Calculated properties

crystal, case, functional, remark, result
CH₃NCH₂* → CH₃NCH* + H* on Co/Si-terminated CoSi₂(110), -, rev-vdW-DF2, -, "transition-state C–H bond length for the bond being broken 1.52 Å; absolute value of the transition-state imaginary frequency, frozen slab 710 1/cm; net atomic Bader charges summed over the adsorbate in the transition state -1.21 e; ΔZPE‡ (forward) -0.16 eV"
surface step chd* → cyclo[CH₂CHCHCHCHCH]* + H* on the Rh(111) surface carrying 7.9 preadsorbed CO per nm², "1.01 nm² cell, chd: 1,3-cyclohexadiene", rev-vdW-DF2, -, "transition-state C–H bond length for the bond being broken 1.20 Å; absolute value of the transition-state imaginary frequency, frozen slab 65 1/cm; net atomic Bader charges summed over the adsorbate in the transition state 0.24 e; ΔZPE‡ (forward) -0.08 eV"
Ir(CH₂CHCH₂)₃(ads) → Ir(CH₂CHCH₂)₂(CH₂CCH₂)(ads) + H(ads) on Ir(111) at a CH₂CHCH₂ precoverage of 1.9 nm⁻², cell cross-section 1.61 nm^2, rev-vdW-DF2, -, "transition-state C–H bond length for the bond being broken 1.25 Å; absolute value of the transition-state imaginary frequency, frozen slab 73 1/cm; net atomic Bader charges summed over the adsorbate in the transition state -0.04 e; ΔZPE‡ (forward) -0.08 eV"
reaction Ru(cod)(CO)3* → Ru(cyclo[CCH2CH2CHCHCH2CH2CH])(CO)3* + H* on Ru(0001) precovered with 7.5 CO per nm², "1.59 nm² cell, cod: 1,5-cyclooctadiene", rev-vdW-DF2, -, "transition-state C–H bond length for the bond being broken 1.55 Å; absolute value of the transition-state imaginary frequency, frozen slab 430 1/cm; net atomic Bader charges summed over the adsorbate in the transition state -0.80 e; ΔZPE‡ (forward) -0.18 eV"
surface reaction Cu(hfac)(cod)* -> Cu(cyclo[CCH₂CH₂CHCHCH₂CH₂CH])(hfac)* + H* over the Al-terminated (001) surface of θ-phase CuAl₂ precovered with 3.8 C₂H₅ per nm², "1.83 nm² cell, cod: 1,5-cyclooctadiene, hfac: hexafluoroacetylacetonate", rev-vdW-DF2, "the barrier may be too high, as the path starts above the reactants' lowest state; the surface itself rearranges; the layer rearranges into a higher form than its reference, and a lower one may exist", "transition-state C–H bond length for the bond being broken 1.45 Å; absolute value of the transition-state imaginary frequency, frozen slab 1098 1/cm; net atomic Bader charges summed over the adsorbate in the transition state -2.64 e; ΔZPE‡ (forward) -0.21 eV"
elementary step CH₂NCH₂* + * → CH₂NCH* + H* on Pt(111), -, rev-vdW-DF2, -, "transition-state C–H bond length for the bond being broken 1.46 Å; absolute value of the transition-state imaginary frequency, frozen slab 733 1/cm; net atomic Bader charges summed over the adsorbate in the transition state 0.04 e; ΔZPE‡ (forward) -0.14 eV"
reaction Ni(CH2CHCH2)(Cp)* → Ni(cyclo[CCHCHCHCH])(CH2CHCH2)* + H* on Si-terminated NiSi2(111) precovered with 5.2 CH2CHCH2 per nm², cell cross-section 1.15 nm^2, rev-vdW-DF2, the layer has a lower arrangement that the search missed; the saddle has no imaginary mode on a rigid slab; the surface itself rearranges; counts from the reactant's rearranged layer; the search may have missed a lower arrangement of the layer; a lower path may have been missed, transition-state C–H bond length for the bond being broken 2.23 Å; net atomic Bader charges summed over the adsorbate in the transition state -0.69 e; ΔZPE‡ (forward) -0.16 eV